- antiperovskite Sc3InN in Pm-3m: TPSS reflectance R at λ = 589 nm 49.83 %, RI at 589 nm 3.960, imaginary refractive index (589 nm) 2.640, RI at 193 nm 1.128, imaginary refractive index (193 nm) 1.958
- LaPt4Si (lanthanum platinum silicide) in Cmmm, #65, same cell size and shape as LaNi4Si: r2SCAN meta-GGA reflectance R at λ = 589 nm 62.29 %, RI at 589 nm 3.049, imaginary refractive index (589 nm) 3.993, RI at 193 nm 1.978, imaginary refractive index (193 nm) 2.000
- Hf-Zr-Pt-Pd compound HfZrPt2Pd4 in P4/mmm, #123: WC reflectance R at λ = 589 nm 62.88 %, RI at 589 nm 5.866, imaginary refractive index (589 nm) 4.008, RI at 193 nm 1.175, imaginary refractive index (193 nm) 2.159
- P2S3 in Pnma, #62: rev-vdW-DF2 (remark: doubtful) reflectance R at λ = 589 nm 45.09 %, RI at 589 nm 4.630, imaginary refractive index (589 nm) 1.426
- POCl3 in Pmn21, #31: GW (G₀W₀@HSE06) reflectance R at λ = 589 nm 4.183 %, RI at 589 nm 1.514, imaginary refractive index (589 nm) 0.000, RI at 193 nm 1.616, imaginary refractive index (193 nm) 0.000
- B2 TiRu in Pm-3m: AM05 reflectance R at λ = 589 nm 61.61 %, RI at 589 nm 5.761, imaginary refractive index (589 nm) 3.784, RI at 193 nm 0.852, imaginary refractive index (193 nm) 2.884
- BaCo2Cl6 (barium cobalt chloride) in P-31m, #162: DFT (PBEsol) reflectance R at λ = 589 nm 12.23 %, RI at 589 nm 2.073, imaginary refractive index (589 nm) 0.064, RI at 193 nm 2.096, imaginary refractive index (193 nm) 0.659
- Ca-Pd-Mg compound CaPdMg6 in P4/mmm, #123: rMGGAC reflectance R at λ = 589 nm 76.18 %, RI at 589 nm 0.952, imaginary refractive index (589 nm) 3.489, RI at 193 nm 0.445, imaginary refractive index (193 nm) 1.305
- B11 AuTi in P4/nmm, #129, (110)-plane biaxial strain: -3%: TM reflectance R at λ = 589 nm 55.06 %, RI at 589 nm 3.801, imaginary refractive index (589 nm) 3.284, RI at 193 nm 1.223, imaginary refractive index (193 nm) 2.545
- 2H-WTe2 in P63/mmc, -0.75% uniaxial strain along [11-20]: MN12-SX reflectance R at λ = 589 nm 41.34 %, RI at 589 nm 4.370, imaginary refractive index (589 nm) 0.981, RI at 193 nm 1.563, imaginary refractive index (193 nm) 2.465
- Co2Si (cobalt silicide) in P-62m, #189: DFT (PBEsol) reflectance R at λ = 589 nm 53.57 %, RI at 589 nm 2.529, imaginary refractive index (589 nm) 3.055, RI at 193 nm 2.218, imaginary refractive index (193 nm) 2.166
- V3GaC (vanadium gallium carbide) in Cmcm, #63, at 3 GPa: DFT (PBEsol) reflectance R at λ = 589 nm 49.18 %, RI at 589 nm 3.308, imaginary refractive index (589 nm) 2.734, RI at 193 nm 1.900, imaginary refractive index (193 nm) 2.216
- Cr3Ni in Pm-3n, -0.5% biaxial strain in the (001) plane: DFT (PBEsol) reflectance R at λ = 589 nm 71.41 %, RI at 589 nm 3.405, imaginary refractive index (589 nm) 5.314, RI at 193 nm 0.892, imaginary refractive index (193 nm) 2.375
- Al3B3N4As2 in Amm2: r2SCAN+D3(BJ) reflectance R at λ = 589 nm 19.90 %, RI at 589 nm 2.572, imaginary refractive index (589 nm) 0.289, RI at 193 nm 2.258, imaginary refractive index (193 nm) 1.714
- SiC in P3m1, +2% uniaxial strain along [1-100]: HSE06+BSE reflectance R at λ = 589 nm 21.24 %, RI at 589 nm 2.710 [experiment: unstrained SiC (4H, P63mc): refractive index 2.64 (at 600 nm)]
- alpha-Pd3Nb, (001)-plane biaxial strain: +2.4%: TM reflectance R at λ = 589 nm 56.35 %, RI at 589 nm 5.311, imaginary refractive index (589 nm) 2.974, RI at 193 nm 0.807, imaginary refractive index (193 nm) 2.251
- HfPd4Sn3 in R-3m: LAK reflectance R at λ = 589 nm 50.04 %, RI at 589 nm 3.507, imaginary refractive index (589 nm) 2.787, RI at 193 nm 1.250, imaginary refractive index (193 nm) 2.173
- L12 SnPt3: SCAN reflectance R at λ = 589 nm 61.61 %, RI at 589 nm 5.548, imaginary refractive index (589 nm) 3.864, RI at 193 nm 2.150, imaginary refractive index (193 nm) 1.593
- Cu6Pd2BiSb (copper palladium bismuth antimonide) in P-6m2, #187, same cell size and shape as Cu6In2BiSb: r2SCAN meta-GGA reflectance R at λ = 589 nm 62.37 %, RI at 589 nm 2.635, imaginary refractive index (589 nm) 3.847, RI at 193 nm 1.129, imaginary refractive index (193 nm) 1.796
- LuInGe2O7 in C2/m, #12: HSE06+BSE reflectance R at λ = 589 nm 9.350 %, RI at 589 nm 1.881
- Pb3WS4Se4 in R3m, #160: SCAN reflectance R at λ = 589 nm 37.07 %, RI at 589 nm 3.391, imaginary refractive index (589 nm) 1.508, RI at 193 nm 1.371, imaginary refractive index (193 nm) 1.917
- Mg-Ti-Cd-Ga compound MgTiCdGa in Pmmm, #47, (010)-plane biaxial strain: -1.5%: DFT (PBEsol) reflectance R at λ = 589 nm 48.30 %, RI at 589 nm 3.217, imaginary refractive index (589 nm) 2.666, RI at 193 nm 0.624, imaginary refractive index (193 nm) 2.477
- CrNb3C2N2 in P3m1, #156: MS-B86bl reflectance R at λ = 589 nm 43.90 %, RI at 589 nm 3.590, imaginary refractive index (589 nm) 2.128, RI at 193 nm 2.252, imaginary refractive index (193 nm) 2.296
- K2NiF4-type Ca2GeO4: HSE06+BSE reflectance R at λ = 589 nm 10.38 %, RI at 589 nm 1.951